DFT results

CuCrV4O12 in C2, #5 by r2SCAN+U and HSE06 (remark: signs depend on the cell's orientation) -> piezoelectric tensor component e14 -0.06 C/m2, piezoelectric tensor component e16 -0.01 C/m2, piezoelectric tensor component e21 -0.18 C/m2, piezoelectric tensor component e22 0.14 C/m2, piezoelectric tensor component e23 0.04 C/m2, piezoelectric tensor component e25 -0.05 C/m2
Y(SeO3)F in P2_1/c, #14 by r2SCAN -> average volume per atom 13.5 Å3/atom
Hf2FeNiBi2 in I-42d, #122, calculated at 300 K by r2SCAN -> a-axis κph within one 100 nm crystallite 9.6 W m⁻¹ K⁻¹, single-grain lattice thermal conductivity κl (b axis, 100 nm grain) 9.6 W m⁻¹ K⁻¹, lattice thermal conductivity along the c axis within a single 100 nm grain 9.3 W m⁻¹ K⁻¹
bismuth orthophosphate in P2_1/m, #11 by r2SCAN -> maximum phonon frequency 1164 cm-1, frequency of the highest longitudinal optical (LO) mode at the Γ point 1164 cm-1, DOS-weighted average phonon frequency ωav 442 cm-1, Debye temperature θD from the average phonon frequency 848 K, largest phonon band gap 300 cm-1, zero-point vibrational energy (ZPVE) 82.2 meV atom⁻¹
caesium metaperiodate in Pnma, #62 by r2SCAN -> maximum phonon frequency 885 cm-1, frequency of the highest longitudinal optical (LO) mode at the Γ point 885 cm-1, DOS-weighted average phonon frequency ωav 300 cm-1, Debye temperature θD from the average phonon frequency 576 K, largest phonon band gap 478 cm-1, zero-point vibrational energy (ZPVE) 55.9 meV atom⁻¹
Sc2(SeO3)2(SeO4) in P2_1/c, #14 by r2SCAN -> rms displacement of Sc along the a axis at 298 K 0.075 Å, u_rms(Sc) along b at 298 K 0.082 Å, r.m.s. amplitude of thermal vibration of Sc along the c-axis at T = 298 K 0.098 Å, rms displacement of Se along the a axis at 298 K 0.085 Å, u_rms(Se) along b at 298 K 0.087 Å, r.m.s. amplitude of thermal vibration of Se along the c-axis at T = 298 K 0.094 Å
KPrSiSe4 in P2_1, #4 by HSE06 -> optical permittivity ε_opt 4.96, optical refractive index 2.23, refractive index anisotropy (Δn) 0.285, sub-gap reflectivity R 0.145, electronic contribution to the polarizability 27.1 Å³ per formula unit
Ca3BN3 in P4/mmm, #123 by r2SCAN -> mean linear CTE at 300 K 12.1 10⁻⁶/K, mean CLTE, 300 K to 1000 K 13.4 10⁻⁶/K, αL (full QHA, 300 K) 12.8 10⁻⁶/K, mean Gruneisen coefficient γ(300 K) 1.43, rate of pressure rise with temperature at constant volume at 300 K 3.1 MPa/K, ΔVZP/V_static 0.85 % of volume
BiSiTe3 in P-31m, holes by HSE06 + spin-orbit coupling -> Seebeck coefficient at 600 K and a carrier concentration of 1e+18 cm⁻³ 255 uV/K, Seebeck coefficient at 600 K and a carrier concentration of 1e+19 cm⁻³ 317 uV/K, Seebeck coefficient at 600 K and a carrier concentration of 1e+20 cm⁻³ 173 uV/K, Seebeck coefficient at 600 K and a carrier concentration of 1e+21 cm⁻³ 73 uV/K
dicalcium stannate in Pbam, #55 by r2SCAN -> cV(298 K) 0.528 J/(g K)
CsPb in I4_1/acd, #142, calculated at 300 K by r2SCAN -> median phonon MFP for thermal transport 13 nm, median velocity of the phonons responsible for heat conduction 0.99 km/s, τ_median of heat-conducting phonons 13 ps
vacancy-ordered double perovskite rubidium hexabromopalladate(IV), holes in the valence band by r2SCAN + spin-orbit coupling (remark: The undoped crystal's own electrons and holes change the coefficient by 10 μV/K or more up to 10¹⁹ per cm³ at 600 K and up to 10²⁰ at 900 K, and the second set's often at heavier doping and lower temperature too. Those values, of which some even have their sign reversed, hang on the gap, and on giving electrons and holes the same relaxation time. r2SCAN usually makes a gap too narrow. HSE06 gives these bands a gap of 1.22 eV) -> maximum PF/τ at 300 K 20 ×10¹⁰ W/(m K² s), maximum PF/τ at 600 K 40 ×10¹⁰ W/(m K² s), maximum PF/τ at 900 K 49 ×10¹⁰ W/(m K² s)
AgScTe2O8 in Cmmm by r2SCAN (remark: without LO-TO splitting) -> maximum zone-center phonon frequency (no LO-TO splitting) 722 cm-1
BiSb3Te3S3 in Cm, #8 by HSE06 + spin-orbit coupling -> 300 K thermoelectric power (TEP) without doping -65 uV/K, 600 K thermoelectric power (TEP) without doping -43 uV/K, 900 K thermoelectric power (TEP) without doping -35 uV/K
C4H8Cl2GeO2 in C2/c, #15, mobile electrons by r2SCAN + spin-orbit coupling -> Seebeck coefficient at 300 K and a carrier concentration of 1e+18 cm⁻³ -629 uV/K, Seebeck coefficient at 300 K and a carrier concentration of 1e+19 cm⁻³ -431 uV/K, Seebeck coefficient at 300 K and a carrier concentration of 1e+20 cm⁻³ -237 uV/K, Seebeck coefficient at 300 K and a carrier concentration of 1e+21 cm⁻³ -71 uV/K
Ca2Mg2As2O in I4/mmm, holes by r2SCAN + spin-orbit coupling -> maximum PF/τ at 300 K with a Seebeck coefficient of at least 100 μV/K in magnitude 11 ×10¹⁰ W/(m K² s)